Relaxed structures from a DFT study of these cases:
- a 2-atom W cluster on bare hexagonal La2O3(0001)
- a single W adatom on bare hexagonal La2O3(0001)
- a 3-atom W cluster on bare hexagonal La2O3(0001)
- a 4-atom W cluster on bare hexagonal La2O3(0001)
- a 5-atom W cluster on bare hexagonal La2O3(0001)
- a 6-atom W cluster on bare hexagonal La2O3(0001)

They can include metastable forms and reference structures, such as a clean host or a free molecule. Learned potentials proposed many of the starting structures, and made any amorphous part.

A slab (La36O54W5), relaxed in rev-vdW-DF2 with the first 45 atoms held:
95
Lattice="11.7859 0 0 -5.893 10.2069 0 0 0 28.8" pbc="T T F"
O 1.963 1.133 2
O 5.892 1.133 2
O 9.821 1.133 2
O -0.001 4.536 2
O 3.928 4.536 2
O 7.856 4.536 2
O -1.965 7.938 2
O 1.963 7.938 2
O 5.892 7.938 2
La -0.001 2.267 2.603
La 3.928 2.267 2.603
La 7.856 2.267 2.603
La -1.965 5.67 2.603
La 1.963 5.67 2.603
La 5.892 5.67 2.603
La -3.93 9.072 2.603
La -0.001 9.072 2.603
La 3.928 9.072 2.603
O 3.928 -0.001 4.106
O 7.856 -0.001 4.106
O 11.785 -0.001 4.106
O 1.963 3.401 4.106
O 5.892 3.401 4.106
O 9.821 3.401 4.106
O -0.001 6.804 4.106
O 3.928 6.804 4.106
O 7.856 6.804 4.106
La 1.963 1.133 5.585
La 5.892 1.133 5.585
La 9.821 1.133 5.585
La -0.001 4.536 5.585
La 3.928 4.536 5.585
La 7.856 4.536 5.585
La -1.965 7.938 5.585
La 1.963 7.938 5.585
La 5.892 7.938 5.585
O -0.001 2.267 6.241
O 3.928 2.267 6.241
O 7.856 2.267 6.241
O -1.965 5.67 6.241
O 1.963 5.67 6.241
O 5.892 5.67 6.241
O -3.93 9.072 6.241
O -0.001 9.072 6.241
O 3.928 9.072 6.241
O 9.82 1.086 7.98
O 1.973 1.165 8.042
O 5.882 1.164 8.043
O 3.928 4.551 7.975
O 2.023 7.933 7.982
O 5.832 7.932 7.982
O 0.006 4.542 8.121
O 7.85 4.543 8.12
O -1.965 7.915 8.202
La -0.049 2.208 8.709
La 7.903 2.209 8.708
La 3.927 2.318 8.693
La -1.966 5.609 8.717
La 2.01 5.698 8.714
La 5.844 5.698 8.714
La -4.051 9.091 8.672
La 0.12 9.09 8.672
La 3.928 9.088 8.753
O 9.82 3.128 10.066
O -5.872 10.186 10.069
O 1.941 10.186 10.07
O 0.309 7.012 10.233
O 7.547 7.013 10.233
O 3.927 0.168 10.307
O 2.169 3.522 10.355
O 5.687 3.521 10.354
O 3.928 6.556 10.369
La -1.966 8.06 11.233
O -1.965 5.618 11.457
La 0.086 4.429 11.565
La 7.769 4.429 11.565
La 9.82 1.118 11.747
La 2.05 1.225 11.748
La 5.806 1.225 11.748
La 3.928 4.561 11.905
La 1.917 7.876 11.897
La 5.938 7.875 11.898
O 0.043 2.207 12.159
O 7.811 2.207 12.161
O 3.927 9.05 12.208
O 3.928 2.323 12.532
O -3.942 9.216 12.567
O 0.009 9.216 12.567
O 1.828 5.641 12.844
O 6.026 5.64 12.844
W -1.966 5.988 13.496
W -3.311 8.102 14.098
W -0.62 8.102 14.098
W 0.392 6 14.333
W 7.463 5.999 14.333

A slab (La36O54W5), relaxed in PBEsol with the first 45 atoms held:
95
Lattice="11.7859 0 0 -5.893 10.2069 0 0 0 28.8" pbc="T T F"
O 1.963 1.133 2
O 5.892 1.133 2
O 9.821 1.133 2
O -0.001 4.536 2
O 3.928 4.536 2
O 7.856 4.536 2
O -1.965 7.938 2
O 1.963 7.938 2
O 5.892 7.938 2
La -0.001 2.267 2.603
La 3.928 2.267 2.603
La 7.856 2.267 2.603
La -1.965 5.67 2.603
La 1.963 5.67 2.603
La 5.892 5.67 2.603
La -3.93 9.072 2.603
La -0.001 9.072 2.603
La 3.928 9.072 2.603
O 3.928 -0.001 4.106
O 7.856 -0.001 4.106
O 11.785 -0.001 4.106
O 1.963 3.401 4.106
O 5.892 3.401 4.106
O 9.821 3.401 4.106
O -0.001 6.804 4.106
O 3.928 6.804 4.106
O 7.856 6.804 4.106
La 1.963 1.133 5.585
La 5.892 1.133 5.585
La 9.821 1.133 5.585
La -0.001 4.536 5.585
La 3.928 4.536 5.585
La 7.856 4.536 5.585
La -1.965 7.938 5.585
La 1.963 7.938 5.585
La 5.892 7.938 5.585
O -0.001 2.267 6.241
O 3.928 2.267 6.241
O 7.856 2.267 6.241
O -1.965 5.67 6.241
O 1.963 5.67 6.241
O 5.892 5.67 6.241
O -3.93 9.072 6.241
O -0.001 9.072 6.241
O 3.928 9.072 6.241
O 1.95 1.143 8.018
O 5.905 1.143 8.019
O 9.821 1.14 7.975
O -0.013 4.531 7.978
O 3.928 4.534 7.993
O 7.868 4.532 7.978
O -1.965 7.919 8.023
O 1.966 7.939 7.996
O 5.888 7.938 7.996
La -0.014 2.271 8.639
La 7.87 2.271 8.639
La -1.965 5.655 8.638
La 1.953 5.662 8.638
La 5.903 5.662 8.638
La 3.928 9.088 8.636
La 3.928 2.262 8.669
La -3.924 9.078 8.667
La -0.007 9.078 8.668
O 3.926 0.001 9.972
O 9.819 3.396 10.084
O 1.911 3.488 10.126
O 5.945 3.489 10.127
O 0.075 6.727 10.125
O 7.78 6.729 10.125
O 2.054 10.205 10.118
O 5.802 10.203 10.118
O 3.926 6.768 10.262
La 1.936 1.156 11.563
La 5.918 1.156 11.563
La 9.819 1.167 11.583
La -0.047 4.503 11.554
La 3.927 4.516 11.614
La 7.901 4.502 11.554
La -1.966 7.913 11.571
La 1.936 7.962 11.588
La 5.919 7.963 11.588
O 3.927 2.24 12.006
O -3.901 9.095 11.999
O -0.031 9.095 11.996
O 0.001 2.264 12.143
O 7.854 2.264 12.146
O -1.966 5.673 12.108
O 1.769 5.569 12.537
O 6.085 5.57 12.537
O 3.927 9.242 12.45
W 2.664 6.051 14.227
W 5.19 6.051 14.227
W 3.927 8.073 14.173
W 3.927 5.093 16.144
W 3.927 7.31 16.5

A slab (La36O54W5), relaxed in rev-vdW-DF2 with the first 45 atoms held:
95
Lattice="11.7859 0 0 -5.893 10.2069 0 0 0 28.8" pbc="T T F"
O 1.963 1.133 2
O 5.892 1.133 2
O 9.821 1.133 2
O -0.001 4.536 2
O 3.928 4.536 2
O 7.856 4.536 2
O -1.965 7.938 2
O 1.963 7.938 2
O 5.892 7.938 2
La -0.001 2.267 2.603
La 3.928 2.267 2.603
La 7.856 2.267 2.603
La -1.965 5.67 2.603
La 1.963 5.67 2.603
La 5.892 5.67 2.603
La -3.93 9.072 2.603
La -0.001 9.072 2.603
La 3.928 9.072 2.603
O 3.928 -0.001 4.106
O 7.856 -0.001 4.106
O 11.785 -0.001 4.106
O 1.963 3.401 4.106
O 5.892 3.401 4.106
O 9.821 3.401 4.106
O -0.001 6.804 4.106
O 3.928 6.804 4.106
O 7.856 6.804 4.106
La 1.963 1.133 5.585
La 5.892 1.133 5.585
La 9.821 1.133 5.585
La -0.001 4.536 5.585
La 3.928 4.536 5.585
La 7.856 4.536 5.585
La -1.965 7.938 5.585
La 1.963 7.938 5.585
La 5.892 7.938 5.585
O -0.001 2.267 6.241
O 3.928 2.267 6.241
O 7.856 2.267 6.241
O -1.965 5.67 6.241
O 1.963 5.67 6.241
O 5.892 5.67 6.241
O -3.93 9.072 6.241
O -0.001 9.072 6.241
O 3.928 9.072 6.241
O 1.954 1.141 8.047
O 5.901 1.141 8.048
O 9.821 1.139 8.008
O -0.012 4.532 8.014
O 3.928 4.535 8.033
O 7.867 4.532 8.014
O 1.969 7.938 8.037
O 5.886 7.937 8.037
O -1.965 7.925 8.052
La -0.012 2.269 8.683
La 3.927 2.263 8.715
La 7.866 2.269 8.683
La -1.965 5.661 8.681
La 1.95 5.66 8.686
La 5.904 5.66 8.686
La -3.925 9.079 8.712
La -0.007 9.079 8.713
La 3.927 9.092 8.684
O 3.927 0.004 10.07
O 7.939 0.004 10.194
O 11.703 0.004 10.194
O 9.82 3.393 10.166
O 1.909 3.477 10.205
O 5.946 3.476 10.206
O 0.064 6.735 10.198
O 7.792 6.736 10.199
O 3.927 6.767 10.35
La 1.94 1.156 11.694
La 5.916 1.156 11.694
La 9.82 1.166 11.7
La -0.05 4.499 11.662
La 3.928 4.524 11.739
La 7.905 4.499 11.663
La -1.965 7.914 11.702
La 1.941 7.959 11.704
La 5.915 7.959 11.704
O 3.927 2.25 12.172
O -3.908 9.091 12.162
O -0.023 9.091 12.16
O -0.001 2.264 12.299
O 7.856 2.264 12.3
O -1.965 5.669 12.257
O 3.927 9.232 12.568
O 1.764 5.579 12.653
O 6.091 5.579 12.653
W 3.927 8.059 14.327
W 2.643 6.042 14.377
W 5.212 6.042 14.377
W 3.928 5.053 16.268
W 3.927 7.283 16.67

A slab (La36O54W6, net moment 2 μB), relaxed in r2SCAN+rVV10 with the first 45 atoms held:
96
Lattice="11.7859 0 0 -5.893 10.2069 0 0 0 28.8" pbc="T T F"
O 1.963 1.133 2
O 5.892 1.133 2
O 9.821 1.133 2
O -0.001 4.536 2
O 3.928 4.536 2
O 7.856 4.536 2
O -1.965 7.938 2
O 1.963 7.938 2
O 5.892 7.938 2
La -0.001 2.267 2.603
La 3.928 2.267 2.603
La 7.856 2.267 2.603
La -1.965 5.67 2.603
La 1.963 5.67 2.603
La 5.892 5.67 2.603
La -3.93 9.072 2.603
La -0.001 9.072 2.603
La 3.928 9.072 2.603
O 3.928 -0.001 4.106
O 7.856 -0.001 4.106
O 11.785 -0.001 4.106
O 1.963 3.401 4.106
O 5.892 3.401 4.106
O 9.821 3.401 4.106
O -0.001 6.804 4.106
O 3.928 6.804 4.106
O 7.856 6.804 4.106
La 1.963 1.133 5.585
La 5.892 1.133 5.585
La 9.821 1.133 5.585
La -0.001 4.536 5.585
La 3.928 4.536 5.585
La 7.856 4.536 5.585
La -1.965 7.938 5.585
La 1.963 7.938 5.585
La 5.892 7.938 5.585
O -0.001 2.267 6.241
O 3.928 2.267 6.241
O 7.856 2.267 6.241
O -1.965 5.67 6.241
O 1.963 5.67 6.241
O 5.892 5.67 6.241
O -3.93 9.072 6.241
O -0.001 9.072 6.241
O 3.928 9.072 6.241
O 1.972 1.13 7.999
O 5.883 1.128 8
O 9.819 1.132 8.028
O -0.001 4.535 8.028
O 3.925 4.522 8.035
O 7.857 4.538 8.026
O -1.967 7.948 7.999
O 1.954 7.947 8.037
O 5.903 7.943 8.037
La 0.013 2.256 8.672
La 3.93 2.257 8.671
La 7.841 2.262 8.673
La -1.963 5.687 8.673
La 1.972 5.676 8.699
La 5.881 5.672 8.699
La -3.922 9.079 8.671
La -0.01 9.075 8.673
La 3.931 9.061 8.7
O 3.93 6.797 10.04
O 0.058 0.068 10.174
O 7.801 0.079 10.184
O 1.92 3.318 10.182
O 5.928 3.321 10.175
O -3.837 6.811 10.184
O -0.085 6.819 10.175
O -1.966 10.204 10.159
O 9.818 3.398 10.307
La 2.011 1.107 11.665
La 5.848 1.106 11.666
La 9.807 1.103 11.673
La 0.034 4.539 11.673
La 3.931 4.506 11.657
La 7.835 4.562 11.674
La -1.966 7.992 11.667
La 1.931 7.952 11.657
La 5.921 7.955 11.658
O 1.994 5.685 12.103
O 5.865 5.688 12.107
O 3.927 9.037 12.096
O 3.929 2.264 12.259
O -3.925 9.074 12.264
O -0.004 9.073 12.263
O 0.139 2.2 12.555
O 7.73 2.18 12.558
O -1.974 5.822 12.554
W -0.767 2.653 14.296
W 8.578 2.741 14.298
W -1.914 4.81 14.295
W 9.452 2.073 16.545
W -0.622 3.745 16.542
W 8.859 4.391 16.544

A slab (La36O54W6), relaxed in r2SCAN+rVV10 with the first 45 atoms held:
96
Lattice="11.7859 0 0 -5.893 10.2069 0 0 0 28.8" pbc="T T F"
O 1.963 1.133 2
O 5.892 1.133 2
O 9.821 1.133 2
O -0.001 4.536 2
O 3.928 4.536 2
O 7.856 4.536 2
O -1.965 7.938 2
O 1.963 7.938 2
O 5.892 7.938 2
La -0.001 2.267 2.603
La 3.928 2.267 2.603
La 7.856 2.267 2.603
La -1.965 5.67 2.603
La 1.963 5.67 2.603
La 5.892 5.67 2.603
La -3.93 9.072 2.603
La -0.001 9.072 2.603
La 3.928 9.072 2.603
O 3.928 -0.001 4.106
O 7.856 -0.001 4.106
O 11.785 -0.001 4.106
O 1.963 3.401 4.106
O 5.892 3.401 4.106
O 9.821 3.401 4.106
O -0.001 6.804 4.106
O 3.928 6.804 4.106
O 7.856 6.804 4.106
La 1.963 1.133 5.585
La 5.892 1.133 5.585
La 9.821 1.133 5.585
La -0.001 4.536 5.585
La 3.928 4.536 5.585
La 7.856 4.536 5.585
La -1.965 7.938 5.585
La 1.963 7.938 5.585
La 5.892 7.938 5.585
O -0.001 2.267 6.241
O 3.928 2.267 6.241
O 7.856 2.267 6.241
O -1.965 5.67 6.241
O 1.963 5.67 6.241
O 5.892 5.67 6.241
O -3.93 9.072 6.241
O -0.001 9.072 6.241
O 3.928 9.072 6.241
O 1.974 1.126 8.008
O 5.885 1.126 8.002
O 9.822 1.139 8.027
O -0.003 4.532 8.025
O 3.929 4.529 8.04
O 7.853 4.538 8.025
O -1.963 7.949 8.003
O 1.949 7.946 8.043
O 5.898 7.938 8.035
La 0.018 2.258 8.674
La 3.932 2.263 8.671
La 7.843 2.263 8.671
La -1.966 5.683 8.673
La 1.966 5.669 8.7
La 5.888 5.674 8.707
La -3.927 9.069 8.671
La -0.009 9.077 8.67
La 3.931 9.068 8.698
O 3.906 6.818 10.061
O 0.029 0.043 10.164
O 3.932 0.001 10.157
O 7.83 0.088 10.186
O 1.938 3.339 10.168
O 5.938 3.321 10.175
O -3.847 6.806 10.17
O -0.092 6.789 10.182
O -1.948 3.402 10.289
La 2.039 1.093 11.646
La -1.958 7.991 11.645
La 5.86 1.109 11.655
La 9.816 1.12 11.678
La -0.004 4.536 11.691
La 3.913 4.508 11.661
La 7.834 4.553 11.695
La 1.949 7.943 11.656
La 5.908 7.963 11.666
O 5.85 5.692 12.084
O 3.941 2.266 12.249
O 1.968 5.675 12.153
O -3.922 9.066 12.241
O 0.011 9.07 12.238
O 3.922 9.057 12.161
O 0.177 2.144 12.528
O 7.705 2.179 12.588
O -1.98 5.866 12.578
W -0.6 2.595 14.349
W 8.631 2.741 14.284
W -1.982 4.811 14.292
W -0.474 4.178 16.21
W 9.884 1.816 16.277
W 9.044 3.954 16.736

A slab (La36O54W6), relaxed in r2SCAN+rVV10 with the first 45 atoms held:
96
Lattice="11.7859 0 0 -5.893 10.2069 0 0 0 28.8" pbc="T T F"
O 1.963 1.133 2
O 5.892 1.133 2
O 9.821 1.133 2
O -0.001 4.536 2
O 3.928 4.536 2
O 7.856 4.536 2
O -1.965 7.938 2
O 1.963 7.938 2
O 5.892 7.938 2
La -0.001 2.267 2.603
La 3.928 2.267 2.603
La 7.856 2.267 2.603
La -1.965 5.67 2.603
La 1.963 5.67 2.603
La 5.892 5.67 2.603
La -3.93 9.072 2.603
La -0.001 9.072 2.603
La 3.928 9.072 2.603
O 3.928 -0.001 4.106
O 7.856 -0.001 4.106
O 11.785 -0.001 4.106
O 1.963 3.401 4.106
O 5.892 3.401 4.106
O 9.821 3.401 4.106
O -0.001 6.804 4.106
O 3.928 6.804 4.106
O 7.856 6.804 4.106
La 1.963 1.133 5.585
La 5.892 1.133 5.585
La 9.821 1.133 5.585
La -0.001 4.536 5.585
La 3.928 4.536 5.585
La 7.856 4.536 5.585
La -1.965 7.938 5.585
La 1.963 7.938 5.585
La 5.892 7.938 5.585
O -0.001 2.267 6.241
O 3.928 2.267 6.241
O 7.856 2.267 6.241
O -1.965 5.67 6.241
O 1.963 5.67 6.241
O 5.892 5.67 6.241
O -3.93 9.072 6.241
O -0.001 9.072 6.241
O 3.928 9.072 6.241
O 1.932 1.191 7.966
O 9.891 1.157 7.998
O -0.015 4.448 7.995
O 3.921 4.542 7.978
O 7.829 4.548 7.986
O 5.874 7.931 8.025
O 5.874 1.13 8.126
O -1.938 7.916 8.153
O 1.976 7.956 8.209
La 3.86 2.312 8.672
La 7.918 2.291 8.682
La -1.961 5.564 8.682
La 1.937 5.591 8.707
La 5.873 5.661 8.713
La -3.972 9.141 8.672
La 0.006 9.084 8.69
La 4.009 9.152 8.722
La 0.021 2.234 8.77
O -5.704 10.155 10.072
O 3.609 0.227 10.191
O 8.15 0.303 10.187
O -0.091 6.314 10.218
O 9.533 3.42 10.28
O 2.124 3.514 10.252
O 5.884 3.515 10.303
O 3.93 6.576 10.284
O 7.721 6.736 10.307
O 0.051 9.031 11.232
La 5.823 1.227 11.338
La -2.03 7.818 11.311
La 2.196 7.976 11.436
La 1.991 1.108 11.804
La 6.014 7.866 11.819
La 9.684 1.156 11.857
La 7.719 4.455 11.869
La -0.004 4.611 11.902
La 3.884 4.633 11.859
O -0.034 2.254 12.101
O 4.104 9.078 12.055
O 5.854 5.675 12.493
O 3.846 2.431 12.731
O -2.12 5.501 12.717
O -3.899 9.031 12.704
O 7.662 2.226 12.802
O 1.952 5.845 12.75
W 0.035 9.036 13.337
W 4.586 1.144 14.084
W -1.362 6.777 14.056
W -2.373 9.084 14.054
W 6.886 0.931 14.227
W 0.962 6.94 14.213

A slab (La36O54W6, net moment 2 μB), relaxed in r2SCAN+rVV10 with the first 45 atoms held:
96
Lattice="11.7859 0 0 -5.893 10.2069 0 0 0 28.8" pbc="T T F"
O 1.963 1.133 2
O 5.892 1.133 2
O 9.821 1.133 2
O -0.001 4.536 2
O 3.928 4.536 2
O 7.856 4.536 2
O -1.965 7.938 2
O 1.963 7.938 2
O 5.892 7.938 2
La -0.001 2.267 2.603
La 3.928 2.267 2.603
La 7.856 2.267 2.603
La -1.965 5.67 2.603
La 1.963 5.67 2.603
La 5.892 5.67 2.603
La -3.93 9.072 2.603
La -0.001 9.072 2.603
La 3.928 9.072 2.603
O 3.928 -0.001 4.106
O 7.856 -0.001 4.106
O 11.785 -0.001 4.106
O 1.963 3.401 4.106
O 5.892 3.401 4.106
O 9.821 3.401 4.106
O -0.001 6.804 4.106
O 3.928 6.804 4.106
O 7.856 6.804 4.106
La 1.963 1.133 5.585
La 5.892 1.133 5.585
La 9.821 1.133 5.585
La -0.001 4.536 5.585
La 3.928 4.536 5.585
La 7.856 4.536 5.585
La -1.965 7.938 5.585
La 1.963 7.938 5.585
La 5.892 7.938 5.585
O -0.001 2.267 6.241
O 3.928 2.267 6.241
O 7.856 2.267 6.241
O -1.965 5.67 6.241
O 1.963 5.67 6.241
O 5.892 5.67 6.241
O -3.93 9.072 6.241
O -0.001 9.072 6.241
O 3.928 9.072 6.241
O 1.964 1.118 8.045
O 5.89 1.133 8.03
O 9.822 1.134 8.03
O -0.015 4.543 8.043
O 3.941 4.544 8.043
O 7.856 4.546 8.004
O -1.974 7.932 8.005
O 1.964 7.937 8.03
O 5.901 7.933 8.005
La 0.01 2.273 8.703
La 3.918 2.275 8.703
La 7.855 2.283 8.674
La -1.976 5.676 8.676
La 1.962 5.657 8.703
La 5.903 5.675 8.676
La -3.93 9.059 8.676
La -0.014 9.063 8.674
La 3.942 9.065 8.674
O 1.963 3.405 10.031
O 5.981 3.408 10.179
O 9.728 3.403 10.183
O 7.856 6.804 10.158
O -0.049 6.876 10.181
O 3.974 6.882 10.185
O -1.92 10.123 10.185
O 5.855 10.125 10.181
O 7.856 -0.001 10.296
La 1.96 1.097 11.658
La 5.855 1.141 11.664
La 9.847 1.162 11.664
La -0.027 4.556 11.659
La 3.958 4.55 11.658
La 7.857 4.585 11.662
La -2.008 7.914 11.663
La 1.976 7.901 11.665
La 5.935 7.912 11.663
O 0.029 2.288 12.097
O 3.894 2.283 12.095
O 1.966 5.634 12.103
O -1.967 5.67 12.252
O 5.894 5.67 12.252
O -3.929 9.069 12.255
O 7.877 2.426 12.55
O -0.148 9.009 12.552
O 4.056 8.975 12.55
W 7.81 1.412 14.291
W 0.764 9.464 14.291
W 3.208 9.542 14.288
W 6.519 0.342 16.541
W 8.824 0.987 16.538
W 2.335 8.873 16.534

A slab (La36O54W6, net moment 2 μB), relaxed in r2SCAN+rVV10 with the first 45 atoms held:
96
Lattice="11.7859 0 0 -5.893 10.2069 0 0 0 28.8" pbc="T T F"
O 1.963 1.133 2
O 5.892 1.133 2
O 9.821 1.133 2
O -0.001 4.536 2
O 3.928 4.536 2
O 7.856 4.536 2
O -1.965 7.938 2
O 1.963 7.938 2
O 5.892 7.938 2
La -0.001 2.267 2.603
La 3.928 2.267 2.603
La 7.856 2.267 2.603
La -1.965 5.67 2.603
La 1.963 5.67 2.603
La 5.892 5.67 2.603
La -3.93 9.072 2.603
La -0.001 9.072 2.603
La 3.928 9.072 2.603
O 3.928 -0.001 4.106
O 7.856 -0.001 4.106
O 11.785 -0.001 4.106
O 1.963 3.401 4.106
O 5.892 3.401 4.106
O 9.821 3.401 4.106
O -0.001 6.804 4.106
O 3.928 6.804 4.106
O 7.856 6.804 4.106
La 1.963 1.133 5.585
La 5.892 1.133 5.585
La 9.821 1.133 5.585
La -0.001 4.536 5.585
La 3.928 4.536 5.585
La 7.856 4.536 5.585
La -1.965 7.938 5.585
La 1.963 7.938 5.585
La 5.892 7.938 5.585
O -0.001 2.267 6.241
O 3.928 2.267 6.241
O 7.856 2.267 6.241
O -1.965 5.67 6.241
O 1.963 5.67 6.241
O 5.892 5.67 6.241
O -3.93 9.072 6.241
O -0.001 9.072 6.241
O 3.928 9.072 6.241
O 5.897 1.076 8.023
O 1.924 1.163 8.01
O 9.819 1.176 8.028
O 0.007 4.541 7.99
O -1.919 7.936 8.003
O 1.926 7.962 7.973
O 3.951 4.539 8.065
O 7.856 4.543 8.097
O 5.891 7.891 8.124
La 3.87 9.102 8.636
La 3.936 2.219 8.701
La 7.826 2.245 8.737
La -0.015 2.303 8.697
La 5.893 5.602 8.693
La -1.914 5.676 8.706
La 1.954 5.702 8.674
La -3.868 9.098 8.655
La -0.001 9.056 8.717
O 5.797 3.145 10.078
O 2.081 10.136 10.144
O -1.847 3.508 10.204
O 1.949 3.531 10.25
O 0.152 6.696 10.187
O -3.728 7 10.244
O 3.737 7.001 10.192
O -2.206 10.186 10.157
O 11.757 0.021 10.262
La 5.845 7.923 11.241
La 3.887 4.39 11.606
La 8.077 4.575 11.729
O 5.951 5.524 11.714
La 1.886 8.036 11.675
La 1.914 1.116 11.79
La 5.944 1.204 11.792
La 9.872 1.188 11.768
La 0.075 4.569 11.758
La -2.069 7.948 11.82
O -0.107 9.118 12.049
O 7.911 2.355 12.106
O 3.902 2.208 12.282
O 0.031 2.337 12.337
O -1.816 5.717 12.35
O 2.002 5.666 12.763
O -3.882 9.173 12.779
O 2.934 9.815 13.095
W 5.753 6.09 13.722
W 4.103 8.55 13.971
W 6.599 8.349 14.094
W 3.274 6.243 14.185
W 4.795 5.211 15.832
W 5.137 7.46 16.069

A slab (La36O54W6), relaxed in PBEsol with the first 45 atoms held:
96
Lattice="11.7859 0 0 -5.893 10.2069 0 0 0 28.8" pbc="T T F"
O 1.963 1.133 2
O 5.892 1.133 2
O 9.821 1.133 2
O -0.001 4.536 2
O 3.928 4.536 2
O 7.856 4.536 2
O -1.965 7.938 2
O 1.963 7.938 2
O 5.892 7.938 2
La -0.001 2.267 2.603
La 3.928 2.267 2.603
La 7.856 2.267 2.603
La -1.965 5.67 2.603
La 1.963 5.67 2.603
La 5.892 5.67 2.603
La -3.93 9.072 2.603
La -0.001 9.072 2.603
La 3.928 9.072 2.603
O 3.928 -0.001 4.106
O 7.856 -0.001 4.106
O 11.785 -0.001 4.106
O 1.963 3.401 4.106
O 5.892 3.401 4.106
O 9.821 3.401 4.106
O -0.001 6.804 4.106
O 3.928 6.804 4.106
O 7.856 6.804 4.106
La 1.963 1.133 5.585
La 5.892 1.133 5.585
La 9.821 1.133 5.585
La -0.001 4.536 5.585
La 3.928 4.536 5.585
La 7.856 4.536 5.585
La -1.965 7.938 5.585
La 1.963 7.938 5.585
La 5.892 7.938 5.585
O -0.001 2.267 6.241
O 3.928 2.267 6.241
O 7.856 2.267 6.241
O -1.965 5.67 6.241
O 1.963 5.67 6.241
O 5.892 5.67 6.241
O -3.93 9.072 6.241
O -0.001 9.072 6.241
O 3.928 9.072 6.241
O 1.938 1.193 7.936
O 3.922 4.544 7.95
O 9.89 1.158 7.972
O -0.017 4.446 7.966
O 7.827 4.547 7.956
O 5.875 7.929 8.002
O 5.871 1.132 8.096
O -1.941 7.916 8.119
O 1.976 7.956 8.188
La 3.858 2.315 8.639
La -1.962 5.56 8.649
La -3.97 9.149 8.641
La 0.004 9.084 8.649
La 0.027 2.228 8.723
La 7.917 2.291 8.65
La 1.934 5.586 8.675
La 5.873 5.658 8.677
La 4.013 9.158 8.685
O -5.694 10.163 9.995
O 3.601 0.247 10.143
O 8.161 0.311 10.143
O 9.498 3.415 10.238
O 2.14 3.525 10.192
O -0.109 6.288 10.17
O 3.918 6.563 10.245
O 5.886 3.526 10.268
O 7.717 6.719 10.274
O 0.058 9.025 11.145
La -2.039 7.811 11.243
La 5.83 1.233 11.264
La 2.218 7.984 11.363
La 2.001 1.106 11.736
La 6.025 7.856 11.741
La 9.685 1.16 11.777
La 7.713 4.453 11.799
La -0.002 4.612 11.833
La 3.888 4.638 11.784
O -0.029 2.254 11.993
O 4.118 9.084 11.959
O 5.858 5.678 12.415
O -3.906 9.022 12.633
O 7.652 2.21 12.736
O 3.843 2.447 12.668
O -2.11 5.481 12.655
O 1.95 5.849 12.673
W 0.04 9.028 13.23
W -2.362 9.08 13.945
W 4.588 1.139 13.973
W -1.356 6.767 13.969
W 6.896 0.916 14.131
W 0.969 6.935 14.112

A slab (La36O54W6), relaxed in rev-vdW-DF2 with the first 45 atoms held:
96
Lattice="11.7859 0 0 -5.893 10.2069 0 0 0 28.8" pbc="T T F"
O 1.963 1.133 2
O 5.892 1.133 2
O 9.821 1.133 2
O -0.001 4.536 2
O 3.928 4.536 2
O 7.856 4.536 2
O -1.965 7.938 2
O 1.963 7.938 2
O 5.892 7.938 2
La -0.001 2.267 2.603
La 3.928 2.267 2.603
La 7.856 2.267 2.603
La -1.965 5.67 2.603
La 1.963 5.67 2.603
La 5.892 5.67 2.603
La -3.93 9.072 2.603
La -0.001 9.072 2.603
La 3.928 9.072 2.603
O 3.928 -0.001 4.106
O 7.856 -0.001 4.106
O 11.785 -0.001 4.106
O 1.963 3.401 4.106
O 5.892 3.401 4.106
O 9.821 3.401 4.106
O -0.001 6.804 4.106
O 3.928 6.804 4.106
O 7.856 6.804 4.106
La 1.963 1.133 5.585
La 5.892 1.133 5.585
La 9.821 1.133 5.585
La -0.001 4.536 5.585
La 3.928 4.536 5.585
La 7.856 4.536 5.585
La -1.965 7.938 5.585
La 1.963 7.938 5.585
La 5.892 7.938 5.585
O -0.001 2.267 6.241
O 3.928 2.267 6.241
O 7.856 2.267 6.241
O -1.965 5.67 6.241
O 1.963 5.67 6.241
O 5.892 5.67 6.241
O -3.93 9.072 6.241
O -0.001 9.072 6.241
O 3.928 9.072 6.241
O 1.934 1.19 7.972
O 9.889 1.156 8.004
O -0.014 4.45 8.002
O 3.922 4.542 7.986
O 7.83 4.546 7.994
O 5.876 7.931 8.032
O 5.874 1.13 8.132
O -1.941 7.917 8.158
O 1.974 7.956 8.214
La 3.861 2.311 8.682
La 7.918 2.289 8.694
La -1.961 5.565 8.693
La 1.937 5.592 8.716
La 5.874 5.661 8.721
La -3.971 9.142 8.684
La 0.004 9.084 8.699
La 4.008 9.151 8.728
La 0.022 2.233 8.773
O -5.709 10.161 10.089
O 3.612 0.229 10.214
O 8.155 0.299 10.21
O -0.091 6.313 10.239
O 9.543 3.413 10.294
O 2.116 3.509 10.263
O 5.884 3.514 10.321
O 3.93 6.585 10.301
O 7.723 6.732 10.329
O 0.053 9.029 11.258
La 5.824 1.226 11.372
La -2.029 7.817 11.351
La 2.195 7.975 11.464
La 1.996 1.108 11.832
La 6.014 7.866 11.841
La 9.689 1.155 11.884
La 7.723 4.454 11.882
La -0.002 4.607 11.925
La 3.888 4.635 11.87
O 4.099 9.075 12.111
O -0.028 2.252 12.153
O 5.859 5.673 12.524
O -2.113 5.489 12.747
O -3.907 9.028 12.745
O 7.663 2.225 12.825
O 3.847 2.445 12.762
O 1.956 5.837 12.772
W 0.043 9.035 13.383
W 4.585 1.16 14.127
W -1.366 6.758 14.11
W -2.37 9.085 14.094
W 6.9 0.939 14.272
W 0.971 6.924 14.253
